YLa2Mg in I-4m2
functional: DFT-PBEsol
frequency of the lowest Γ-point optical mode (negative values denote imaginary frequencies): 46.58 1/cm

AlPdIrZr in F-43m
functional: PET-OMat-S (machine-learned potential)
frequency of the lowest Γ-point optical mode (negative values denote imaginary frequencies): 82.35 1/cm

thallium hexafluorogermanate in Fm-3m
functional: PET-MAD-S 1.6 (machine-learned potential)
frequency of the lowest Γ-point optical mode (negative values denote imaginary frequencies): 46.87 1/cm

CaAuAs in P63mc
functional: DFT-PBEsol
frequency of the lowest Γ-point optical mode (negative values denote imaginary frequencies): 54.04 1/cm

Ca2AgIn in Fm-3m
functional: DFT-PBEsol
frequency of the lowest Γ-point optical mode (negative values denote imaginary frequencies): 56.38 1/cm

Mg3Rh2NiIn3 in P-62m
functional: DFT-PBEsol
frequency of the lowest Γ-point optical mode (negative values denote imaginary frequencies): 82.48 1/cm

AuNiBaP in P4/nmm
functional: DFT-PBEsol
frequency of the lowest Γ-point optical mode (negative values denote imaginary frequencies): 30.53 1/cm

ZnPdMg3 in C2/m
functional: DFT-PBEsol
frequency of the lowest Γ-point optical mode (negative values denote imaginary frequencies): 40.15 1/cm

Ti2NbSn in Cmcm
functional: PET-OMat-S (machine-learned potential)
frequency of the lowest Γ-point optical mode (negative values denote imaginary frequencies): 90.64 1/cm

Fr2Se in Fm-3m
functional: DFT-PBEsol
frequency of the lowest Γ-point optical mode (negative values denote imaginary frequencies): 47.43 1/cm
average ε_∞: 4.084
directionally averaged long-wavelength refractive index: 2.021
signed birefringence (n_ε − n_ω): 0.000

Al2Ga3InN6 in C2
functional: PET-OMAD-S (machine-learned potential)
frequency of the lowest Γ-point optical mode (negative values denote imaginary frequencies): 135.8 1/cm

lanthanum dititanate in C2/m
functional: DFT-PBEsol
frequency of the lowest Γ-point optical mode (negative values denote imaginary frequencies): 77.84 1/cm

GaInPd2 in P4/mmm
functional: PET-MAD-S 1.6 (machine-learned potential)
frequency of the lowest Γ-point optical mode (negative values denote imaginary frequencies): 77.46 1/cm

Ti3Rh2Pd in P4/mmm
functional: MACE-MPA-0 (machine-learned potential)
frequency of the lowest Γ-point optical mode (negative values denote imaginary frequencies): 66.30 1/cm

PtSc6Se5 in C2/m
functional: PET-MAD-S 1.6 (machine-learned potential)
frequency of the lowest Γ-point optical mode (negative values denote imaginary frequencies): 84.74 1/cm

Ta8Ti in I4/mmm
functional: PET-MAD-S 1.6 (machine-learned potential)
frequency of the lowest Γ-point optical mode (negative values denote imaginary frequencies): 56.12 1/cm

GaCu2Mn in Fm-3m
functional: DFT-PBEsol
frequency of the lowest Γ-point optical mode (negative values denote imaginary frequencies): 157.3 1/cm

ZnNiRhTa in I-4m2
functional: DFT-PBEsol
frequency of the lowest Γ-point optical mode (negative values denote imaginary frequencies): 136.9 1/cm

InAu4Ca5 in P4/mmm
functional: DFT-PBEsol
frequency of the lowest Γ-point optical mode (negative values denote imaginary frequencies): 34.77 1/cm

FeRhPd in P4/nmm
functional: DFT-PBEsol
frequency of the lowest Γ-point optical mode (negative values denote imaginary frequencies): 87.23 1/cm

MnYC2 in P63/mmc
functional: PET-OMat-S (machine-learned potential)
frequency of the lowest Γ-point optical mode (negative values denote imaginary frequencies): 143.7 1/cm

LaPdSi in I41md
functional: DFT-PBEsol
frequency of the lowest Γ-point optical mode (negative values denote imaginary frequencies): 72.29 1/cm

GaAgMgBa in R3m
functional: PET-OMat-S (machine-learned potential)
frequency of the lowest Γ-point optical mode (negative values denote imaginary frequencies): 56.05 1/cm

Ag4BaAs2 in P42/mnm
functional: PET-MAD-S 1.6 (machine-learned potential)
frequency of the lowest Γ-point optical mode (negative values denote imaginary frequencies): 52.22 1/cm